initially bare monoclinic HfO2(-111), after adsorbing 5.3 HF per nm², removal of one surface atom as HfF4(g), 1.31 nm² cell by HSE06//r2SCAN+rVV10 (remark: not checked against measurements; a rebuilt layer, which a real surface needn't reach; an upper bound) → energy required for removal at the least strongly held site found, any ligands being taken from the surface 6.02 eV
rearranged form of bare C54-TiSi2(001), after adsorbing 11.5 H per nm², removal of one surface atom as SiH4(g), cell area 1.57 nm² by rev-vdW-DF2//r2SCAN+rVV10 (remark: not checked against measurements; a rebuilt layer, which a real surface needn't reach; an upper bound) → energy required for removal at the least strongly held site found, any ligands being taken from the surface 1.44 eV
initially clean RuAl(110) after adsorption of 16.0 N atoms per nm², removal of one surface atom as Ru(g), cell area 1.00 nm² by rev-vdW-DF2//r2SCAN+rVV10 (remark: not checked against measurements; a rebuilt layer, which a real surface needn't reach; an upper bound; r2SCAN+rVV10's magnetism here may be an artefact) → energy required for removal at the least strongly held site found, any ligands being taken from the surface 7.57 eV
N adsorbed on clean Mo(100), coverage 5.1 nm⁻², removal of one surface atom as Mo(g), cell area 0.79 nm² by RPBE//r2SCAN+rVV10 (remark: not checked against measurements; an upper bound; r2SCAN+rVV10's magnetism here may be an artefact) → energy required for removal at the least strongly held site found, any ligands being taken from the surface 6.76 eV
initially clean bixbyite In₂O₃(111) after adsorption of 6.8 HBr/nm², removal of one surface atom as H2O(g), cell area 1.78 nm² by r2SCAN+rVV10 (remark: not checked against measurements; a rebuilt layer, which a real surface needn't reach; an upper bound) → energy required for removal at the least strongly held site found, any ligands being taken from the surface 0.56 eV
NH₂/NH₃-terminated AlN(0001) (3:1, one ligand on every top Al) after HF adsorption at 8.0 nm⁻², removal of one surface atom as NH3(g), cell area 1.00 nm² by rev-vdW-DF2//r2SCAN+rVV10 (remark: not checked against measurements; an upper bound; the polar slab has an unscreened field) → energy required for removal at the least strongly held site found, any ligands being taken from the surface 0.50 eV
restructured a-Al₂O₃ with F after substituting 2 F for each of 5.4 O atoms per nm², removal of one surface atom as AlF3(g), cell area 1.11 nm² by RPBE//r2SCAN+rVV10 (remark: not checked against measurements; a rebuilt layer, which a real surface needn't reach; an upper bound; one patch of a glass that a learned potential made) → energy required for removal at the least strongly held site found, any ligands being taken from the surface 1.77 eV
Cl adsorbed on clean Pt(110), coverage 4.6 nm⁻², removal of one surface atom as PtCl2(g), cell area 0.87 nm² by RPBE//r2SCAN+rVV10 (remark: not checked against measurements; an upper bound; its electronic state is in doubt; r2SCAN+rVV10's magnetism here may be an artefact) → energy required for removal at the least strongly held site found, any ligands being taken from the surface 3.30 eV
H-terminated Si(111) (one H per top Si atom) with 0.9 HCl per nm² adsorbed, removal of one surface atom as SiCl(g), cell area 1.15 nm² by rev-vdW-DF2//r2SCAN+rVV10 (remark: not checked against measurements; a rebuilt layer, which a real surface needn't reach; an upper bound) → energy required for removal at the least strongly held site found, any ligands being taken from the surface 5.80 eV
Cl adsorbed on clean Ru(0001), coverage 4.0 nm⁻², removal of one surface atom as Ru(g), cell area 0.76 nm² by RPBE//r2SCAN+rVV10 (remark: not checked against measurements; an upper bound) → energy required for removal at the least strongly held site found, any ligands being taken from the surface 7.18 eV
initially bare W(110), after adsorbing 14.2 Cl per nm², removal of one surface atom as WCl5(g), 0.85 nm² cell by RPBE//r2SCAN+rVV10 (remark: not checked against measurements; a rebuilt layer, which a real surface needn't reach; an upper bound) → energy required for removal at the least strongly held site found, any ligands being taken from the surface -0.52 eV
I adsorbed on clean Al(111), coverage 7.3 nm⁻², removal of one surface atom as AlI3(g), cell area 0.83 nm² by rev-vdW-DF2//r2SCAN+rVV10 (remark: not checked against measurements; a rebuilt layer, which a real surface needn't reach; an upper bound) → energy required for removal at the least strongly held site found, any ligands being taken from the surface 1.18 eV
initially pristine TiN (100), with 5.6 N per nm² replaced by O, removal of one surface atom as Ti(g), cell area 0.71 nm² by RPBE//r2SCAN+rVV10 (remark: not checked against measurements; an upper bound) → energy required for removal at the least strongly held site found, any ligands being taken from the surface 6.45 eV
O adsorbed on clean Rh(100), coverage 3.5 nm⁻², removal of one surface atom as Rh(g), cell area 1.15 nm² by r2SCAN+rVV10 (remark: not checked against measurements; an upper bound; its electronic state is in doubt) → energy required for removal at the least strongly held site found, any ligands being taken from the surface 6.26 eV
rearranged configuration of a-SiO₂ with free surface OH after HF adsorption at 4.1 molecules/nm², removal of one surface atom as SiF4(g), cell area 1.45 nm² by RPBE//r2SCAN+rVV10 (remark: not checked against measurements; a rebuilt layer, which a real surface needn't reach; an upper bound; one patch of a glass that a learned potential made) → energy required for removal at the least strongly held site found, any ligands being taken from the surface 6.53 eV
Si₀.₅Ge₀.₅(100)-(2×1), one H per dimer atom, with 3.3 H per nm² then replaced by Br, removal of one surface atom as GeBr4(g), cell area 1.23 nm² by r2SCAN+rVV10 (remark: not checked against measurements; an upper bound; one random arrangement of the alloy) → energy required for removal at the least strongly held site found, any ligands being taken from the surface 7.61 eV
fluorinated (110) face of rutile-phase SnO₂ with, per square nanometer, 4.7 terminal and 4.7 bridging fluorine atoms and an additional 6.2 adsorbed HF, removal of one surface atom as H2O(g), cell area 1.29 nm² by RPBE//r2SCAN+rVV10 (remark: not checked against measurements; a rebuilt layer, which a real surface needn't reach; an upper bound; sensitive to the slab's thickness) → energy required for removal at the least strongly held site found, any ligands being taken from the surface 1.07 eV
initially clean amorphous InGaZnO₄ with 1.7 O atoms per nm² each replaced by 2 Br, removal of one surface atom as GaBr3(g), cell area 1.16 nm² by RPBE//r2SCAN+rVV10 (remark: not checked against measurements; an upper bound; one patch of a glass that a learned potential made) → energy required for removal at the least strongly held site found, any ligands being taken from the surface 3.68 eV
β-phase Si₃N₄(0001) with 6.0 nm⁻² NH₂ and 6.0 nm⁻² NH, with 4.0 nm⁻² NH₂ exchanged for F, removal of one surface atom as SiF4(g), cell area 1.50 nm² by HSE06//r2SCAN+rVV10 (remark: not checked against measurements; an upper bound) → energy required for removal at the least strongly held site found, any ligands being taken from the surface 12.27 eV
initially bare Cu(110), after adsorbing 2.8 Br per nm², removal of one surface atom as CuBr(g), 0.72 nm² cell by rev-vdW-DF2//r2SCAN+rVV10 (remark: not checked against measurements; an upper bound) → energy required for removal at the least strongly held site found, any ligands being taken from the surface 3.76 eV
initially clean InP(110) after adsorption of 2.7 H atoms per nm², removal of one surface atom as InH(g), cell area 1.47 nm² by rev-vdW-DF2//r2SCAN+rVV10 (remark: not checked against measurements; an upper bound) → energy required for removal at the least strongly held site found, any ligands being taken from the surface 3.29 eV
fluorinated MgO(111), with 13.1 bridging F per nm², after replacing 3.3 O per nm² by 2 F each, removal of one surface atom as MgF2(g), 0.92 nm² cell by rev-vdW-DF2//r2SCAN+rVV10 (remark: not checked against measurements; a rebuilt layer, which a real surface needn't reach; an upper bound) → energy required for removal at the least strongly held site found, any ligands being taken from the surface 3.98 eV
Cl adsorbed on clean Pd(110), coverage 4.7 nm⁻², removal of one surface atom as PdCl2(g), cell area 0.86 nm² by RPBE//r2SCAN+rVV10 (remark: not checked against measurements; an upper bound; its electronic state is in doubt; r2SCAN+rVV10's magnetism here may be an artefact) → energy required for removal at the least strongly held site found, any ligands being taken from the surface 3.23 eV
hydroxylated wurtzite ZnO(0001), with 5.6 bridging OH per nm², after adsorbing 7.4 HCl per nm², removal of one surface atom as ZnCl2(g), 1.08 nm² cell by HSE06//r2SCAN+rVV10 (remark: not checked against measurements; a rebuilt layer, which a real surface needn't reach; an upper bound; the polar slab has an unscreened field) → energy required for removal at the least strongly held site found, any ligands being taken from the surface 1.84 eV